Crystal & Space group & Case & Theory & Calculated band gap [eV] \\
\hline
tetragonal intermetallic Ti$_2$TaIr & P4/mmm & - & DFT-HSE06 & 0.00 \\
BaSrCuGe (barium strontium copper germanide) & - & (11$\bar{2}$0)-oriented slab, about 9 Å thick, orientation given in the ordered crystal's axes, with lanthanum in place of the outermost barium & DFT-HSE06 & 0.00 \\
monoclinic KScSeS & C2/m & - & DFT-HSE06 & 2.49 \\
hexagonal LiCo$_6$Ge$_6$ (lithium cobalt germanide) & P6/mmm & (10$\bar{1}$1) face, thickness t = 3.7 Å & DFT-HSE06 & 0.00 \\